Simulation summary

compound & space group & case & method & work function [eV] \\
\hline
CaIn$_{3}$Bi$_{4}$(001) surface & C2/m, #12 & terminated by Bi over In & r²SCAN+rVV10 & 4.33 \\
LaPdSiN(100) surface & P4/nmm, #129 & terminated by LaPdSiN over LaPdSiN & r²SCAN & 2.97 \\
SnSbSe$_{3}$(10-1) surface & P2$_{1}$/m, #11 & terminated by Se over Sb, Se, Se, Sn and Se & r²SCAN+rVV10 & 5.36 \\
LaRh$_{3}$B$_{2}$(0001) surface & P6/mmm, #191 & terminated by a half layer of Rh over LaB$_{2}$ & r²SCAN & 3.98 \\